* bare molybdenum(110), reaction MoCl5 → MoCl4* + Cl* at a full inhibitor layer of 1-octanethiol (bound by OctSH → C8H17S* + ½ H2; 5.9 per nm²), in-plane cell area 1.54 nm², pressure of the gas 10 Pa: transition-state theory on r2SCAN+rVV10 (remark: not checked against measurements; from a constrained structure, not a true saddle; the adsorbed precursor is ionized, so this holds only at about one per cell; the final products' energy is unknown; the top may be a constrained point on the way into the layer; with estimated vibrations) log10 of the net rate per site in s⁻¹ at 250 °C, ignoring competing reactions -18.8, log10 of the net rate per site in s⁻¹ at 400 °C, ignoring competing reactions -14.8, log10 of the net rate per site in s⁻¹ at 550 °C, ignoring competing reactions -12.2
* Mo₃Al (space group Pm3̄n), hop of a host Al atom into an adjacent Al vacancy, jump vector (0.5, 0.5, 0.5) in fractional coordinates, jump length 4.28 Å: PBEsol + a wind-force scattering model (remark: the same calculation in r2SCAN missed its lab check; the scattering model may not suit this case; its sign is often wrong in transition metals) wind effective valence times resistivity, K, with the current parallel to the atomic jump (negative sign for a wind force along the electron flow) 129 μΩ cm
* bare NiSi (010) substrate (Pnma axes, b < a, c), C atom (in CH3Zn; bonded to 3 H and Zn, and to Ni of the surface) of reacted ZnMe2 (split into CH3Zn (on Ni and Si) and CH3 (on Si)), adsorbate coverage of 0.89 per nm²: r2SCAN+rVV10 (remark: the thin slab distorts; the surface is metastable, as it has a lower form; other products may be lower) smallest bond length d(C–H) 1.09 angstrom, max. C-H bond distance 1.10 angstrom, r(C-Zn) 2.05 angstrom, carbon–nickel bond distance to the surface 2.27 angstrom, z coordinate relative to the highest non-hydrogen atom of the slab without adsorbate 2.3 angstrom
* the gas-phase dissociative ionization e⁻ + iPrOH → CH3CH(CH2)OH⁺ (rearranged) + H + 2 e⁻, parent molecule: isopropanol: r2SCAN-D4//ωB97X-D3(BJ) 0 K thermochemical threshold energy 9.91 eV
* Ti(NH₂)(HI)I₃(a) → Ti(NH₂)I₃(a) + HI(a), TiN(100), N/Ti termination: harmonic transition-state theory on rev-vdW-DF2 (remark: this method missed its lab check on barriers; a pose with a barely broken bond is lower; the path may rise further; only an estimate, as no saddle converged) lg(k_fwd/s⁻¹) at 200 °C 12.2, lg(k_fwd/s⁻¹) at 300 °C 12.2, lg(k_fwd/s⁻¹) at 400 °C 12.2
* amorphous Ta₂O₅ with 4.7×10¹⁴ OH/cm², 3-hexyne adsorbed, in-plane cell area 1.27 nm², pressure of the gas 10 Pa: transition-state theory on optB88-vdW//r2SCAN+rVV10 (remark: not checked against measurements; one patch of a glass that a learned potential made; the slab has a lower form) log10 of the fractional coverage of physisorbed or chemisorbed intact molecules in equilibrium with the gas at 250 °C, not counting reactions -3.2
* adsorbate-free Ru(0001), reaction Me* → CH2* + H* (ligand's decomposition on a metal; following CH4 → Me* + H), 1.01 nm² supercell: r2SCAN+rVV10 activation energy barrier (Ea) 0.43 eV, energy barrier of the reverse step 0.63 eV
* Ge(100)-(2×1) with coadsorbed OH and H (one pair per dimer, all OH along one edge of the dimer row), band of the Ge-H stretch of GeH bonded to three Ge (3 modes per cell) at the reacting site after the step O-H* + HfCl4 → O-HfCl3* + HCl, 1.3 nm² surface cell: r2SCAN+rVV10 (remark: not checked against measurements; this method's intensities are noisy on Si and Ge, and weak ones by twofold or more; the product may have lower forms) integrated IR absorption intensity per cell, polarised along the surface normal 26 km/mol
* β-Si3N4(0001) with 6.0 NH2 and 6.0 NH per nm², etch step (*N)2(*NH)Si(OCH3) + H2O(g) → (*N)2Si(OCH3)(OH)···*NH2 (H2O adding across the Si-N back bond (to *NH)), 1.50 nm² cell: transition-state theory on HSE06-D3(BJ)//r2SCAN+rVV10 with a CCSD(T) cluster correction (remark: r2SCAN+rVV10 missed its lab check on barriers) log10 of the reaction rate per free site in s⁻¹ from the gas phase at 1 Torr and 25 °C -26.1, log10 of the reaction rate per free site in s⁻¹ from the gas phase at 1 Torr and 250 °C -14.3, log10 of the reaction rate per free site in s⁻¹ from the gas phase at 1 Torr and 600 °C -7.9, log10(k/s⁻¹) for barrier crossing from the adsorbed state at 25 °C -22.7, log10(k/s⁻¹) for barrier crossing from the adsorbed state at 250 °C -8.1, log10(k/s⁻¹) for barrier crossing from the adsorbed state at 600 °C -0.3
* CH₃N(CH₃)CH₂C(CH₂)O + O → CH₃N(CH₃)CHC(CH₂)O + OH reaction with all species adsorbed on Cu(111): harmonic transition-state theory on r2SCAN+rVV10//rev-vdW-DF2 (remark: the same calculation in rev-vdW-DF2 missed its lab check on barriers) log₁₀(k1/s⁻¹), forward step, per site with θ = 1 for each adsorbed reactant, T = 200 °C 5.6, log₁₀(k1/s⁻¹), forward step, per site with θ = 1 for each adsorbed reactant, T = 300 °C 7.0, log₁₀(k1/s⁻¹), forward step, per site with θ = 1 for each adsorbed reactant, T = 400 °C 7.9, log₁₀(k_−1/s⁻¹), reverse step, per site with θ = 1 for each reacting adsorbate, T = 300 °C 4.9
* hydroxylated α-cristobalite SiO₂(101) with 4.9 single silanols per nm², reaction O-AlMe2* + H2O → O-AlMe(OH)* + CH4 (co-reactant's ligand exchange; following O-H* + AlMe3 → O-AlMe2* + CH4; the grafted Al is bonded to one O and one OH of the surface), 1.63 nm² supercell: transition-state theory on rev-vdW-DF2//r2SCAN+rVV10 (remark: r2SCAN+rVV10 missed its lab check on barriers) log10 of the reaction rate per free site in s⁻¹ from the gas at 1 Torr and 200 °C 4.5, log10 of the reaction rate per free site in s⁻¹ from the gas at 1 Torr and 300 °C 4.1, log10 of the reaction rate per free site in s⁻¹ from the gas at 1 Torr and 400 °C 3.7, log10(k/s⁻¹) from the adsorbed state at 100 °C 3.9, log10(k/s⁻¹) from the adsorbed state at 200 °C 5.4, log10(k/s⁻¹) from the adsorbed state at 300 °C 6.5
* reduced-density amorphous InGaZnO₄ (ρ = 4.75 g cm⁻³), O atom (bonded to 1 In and 2 Ga at 1.85 to 2.13 Å), pristine structure from quench run 3: LAK on r2SCAN geometries (remark: such values missed their lab check; a learned potential made the glass) ¹⁷O NMR quadrupolar coupling parameter C_Q 4.64 MHz
* polar orthorhombic ZrO₂ containing Sn on 6.25% of cation sites and uncompensated V_O on 3.12% of O sites, zero stress, one Zr₃₀Sn₂O₆₂ special quasirandom structure (SQS): DFT (LDA) (remark: not checked against measurements) mean static dielectric constant at fixed strain 25.7, average ion-clamped dielectric constant ε∞ 5.71, low-frequency dielectric constant along [100], the long axis, at constant strain 22.3, low-frequency dielectric constant along [010], clamped cell 27.3, low-frequency dielectric constant along [001], the polar axis, at constant strain 27.5
* wurtzite AlN with 20.8% B on the cation sublattice, unstressed, one Al₃₈B₁₀N₄₈ SQS, uniform polarity inversion across the flat-layer hexagonal state: DFT (r2SCAN) (remark: the same calculation in r2SCAN+rVV10 missed its lab check; real films switch at far lower fields) intrinsic switching field from the maximum slope of the energy path, forward 33.5 MV/cm, intrinsic coercive field from the maximum slope of the switching path, backward 33.0 MV/cm
* Si–C scission (cluster: SiF₃-CH₃, model for: low-k OSG, etchant: aq. OH⁻), 1 further explicit water, etchant at 1 mol/L, associative path: DLPNO-CCSD(T)/CBS//B3LYP-D4 plus ωB97M-V/SMD solvation (remark: this method missed its lab check; with so few waters the separated reactants lie too high, so the etchant seems too reactive) Gibbs energy of activation at 25 °C taken as the largest increase from the reactants or any preceding minimum 153.3 kJ mol⁻¹, log10 of the reaction rate per bond in 1/s from the Eyring equation at 25 °C with 1 M etchant -14.1
* amorphous In-Ga-Zn oxide (In:Ga:Zn = 2:1:1), In atom (neighbours O at 2.04, 2.14, 2.23 and 2.31 Å; H at 1.86 Å; nearest metal In at 3.13 Å; 1.86 Å from the defect) at an O vacancy holding two H (charge 0; as two H on metals; the missing O was bonded to 3 In and 1 Zn; nearest metals In at 2.0 Å, In at 2.2 Å, In at 2.3 Å, Zn at 3.1 Å and Ga at 3.6 Å): LAK ΔSCF on r2SCAN geometries (remark: not checked against measurements; a learned potential made the glass) In 3d chemical shift in binding energy, referenced to the average of all In sites in the defect-free film 0.32 eV
* Al-doped rutile TiO₂ with 2 Al replacing Ti and 1 O vacancy per 16 formula units, lowest arrangement found, (110) film strained 50% of the way to the lattice of SnO2, space group Cm: HSE06 on r2SCAN+rVV10 geometries (remark: not checked against measurements; the rutile cell can't hold a distortion that may lower it; for one orientation of the dopants) calculated Eg 3.5 eV
* Al-terminated RuAl(100) slab with adsorbed cyclo[CH₂CH₂CH₂CH₂CH₂]: detailed balance with unit sticking on r2SCAN+rVV10//rev-vdW-DF2 (remark: the same calculation in rev-vdW-DF2 missed its lab check on binding energies) common logarithm of the desorption rate coefficient k_des in s⁻¹ at 200 °C 11.6, common logarithm of the desorption rate coefficient k_des in s⁻¹ at 300 °C 12.2, common logarithm of the desorption rate coefficient k_des in s⁻¹ at 400 °C 12.7
* MgCp2 adsorbed on Si0.5Ge0.5(100)-(2×1), with one Cl on each dimer atom, coverage 0.82 per nm², reacted: MgC10H10Cl (with Cl from the surface, on Cl and Si), 3 Mg-C and 1 C-H bonds opened and 1 C-H bond formed: r2SCAN+rVV10 (remark: not checked against measurements; one random arrangement of the alloy; other products may be lower) reaction energy for chemisorption from the gas, with reaction at the surface (negative = exothermic) -0.60 eV
* bare tungsten(110), reaction [C2H6N]* + HfCp2Me2 → Me* + [C2H6N]Hf(C5H5)2Me (HfCp2Me2 = bis(cyclopentadienyl)dimethylhafnium) at a full inhibitor layer of bis(dimethylamino)dimethylsilane (bound by SiMe2(NMe2)2 → SiC4H12N* + C2H6N*; 1.3 per nm²), surface cell area 1.48 nm²: r2SCAN+rVV10 (remark: not checked against measurements) ΔE‡ relative to the separated reactants 1.36 eV, activation energy Ea referenced to the adsorbed state 2.12 eV, adsorbed-product state energy with respect to the isolated reactants -0.55 eV, reaction energy including product desorption, relative to the separated reactants 0.26 eV
* bare α-Al2O3(0001), C atom (in C9H24HfN3; bonded to 2 H, N and C; C-N 1.49 Å, C-C 1.52 Å; one of 2 alike) of the adsorbed product of the step Hf(NEtMe)4 → Hf(NEtMe)3* + NEtMe*, coverage 0.73 per nm²: PBEsol ΔSCF on r2SCAN+rVV10 geometries (remark: not checked against measurements; the product may have lower forms) C 1s chemical shift referenced to the carbon atom bonded to 2 H, N and C in the free tetrakis(ethylmethylamido)hafnium molecule -0.08 eV
* dinickel silicide (Ni₂Si) (space group Pnma), substitutional H (H_Ni) in the off-centre configuration, Wyckoff 4c site of Ni, shortest interatomic distance 2.32 Å (to Si): DFT (r2SCAN) defect relaxation volume (192-site supercell) -1.2 Å^3, shortest defect–Ni distance 1.59 angstrom, off-centre displacement of the H defect atom from its site 1.19 angstrom, Bader charge on the H point-defect atom -0.19 e
* a single Ti adatom on bare GaN(10-10): transition-state theory on r2SCAN+rVV10 (remark: this method missed its lab check on barriers; the adatom is metastable, as it's lower once it enters or rearranges the surface; assumes that the spin changes freely along the path) hopping rate per path in the easiest direction at 25 °C 0.0073 s⁻¹, hopping rate per path in the easiest direction at 100 °C 7.7 s⁻¹, hopping rate per path in the easiest direction at 250 °C 22000 s⁻¹, hopping rate per path in the easiest direction at 400 °C 1.8e+06 s⁻¹
* Si2N2O (space group Cmc21), C on N's site, charge -1, atom: N with 3 Si at 1.70 to 1.75 Å, 2.8 Å from the defect: PBEsol ΔSCF on r2SCAN geometries (remark: such values missed their lab check) N 1s core-level binding energy shift from the defect-free crystal -0.91 eV